First-principles data

LuFe4B (No. 191) by DFT (r2SCAN) => rigidity modulus 92 GPa, modulus of elasticity 232 GPa
GdLuAsS (No. 160) by DFT (r2SCAN) => compression modulus 89 GPa
Sr(N3)2 (No. 70) by the learned potential PET-MAD => energy of the lowest-lying other structure found minus that of the crystal (machine-learning interatomic potential at its own optimised geometries) -8 meV/atom
KCu2NbS4 (Pma2) by DFT (r2SCAN) => E_form -1.0 eV atom⁻¹
Ta2Os3Si (No. 194) by DFT (r2SCAN) => volume 15 A^3/atom
Rb2NiAuF6 (No. 123) by r2SCAN+U => max. atomic moment 1.72 μB, saturation magnetic polarisation Js 0.00 T, lowest energy among non-FM spin configurations, referenced to FM -66 meV per magnetic atom
Cu3Au2O6 (C2) by DFT (r2SCAN) => maximum altermagnetic spin splitting 0.27 eV, average altermagnetic spin splitting 0.055 eV, stabilization energy of the best altermagnetic state over the best non-altermagnetic state 9.5 meV per magnetic atom
NaLaVO4 (P4/nmm) by r2SCAN+U => crystal density 5.13 g/cm3
Zn2GaPN4 (No. 82) by DFT (r2SCAN) => E_form -0.6 eV atom⁻¹
Li2(OH)Cl (No. 99) by r2SCAN+rVV10 => theoretical energy gap 6.0 eV
LiAlSi2O6 (No. 1) by DFT-PBE => crystal density 1.99 g/cm3, formation energy ΔEcp relative to the most competing phases 21 meV/atom, cohesive energy (E_coh) 6.06 eV atom⁻¹ [observed: LiAlSi2O6 (spodumene, C2/c): density 3.18 g/cm³ (specific gravity)]
H2SeO4 (No. 19) by r2SCAN+D4 => net magnetization 0.0 μ_B/atom